Computed values

formula & space group & case & functional & remark & E$_{ST}$ [eV] \\
\hline
C22H12N4 & P-1 & self-trapped electron & r2SCAN+rVV10 & the carrier may be free & 0.07 \\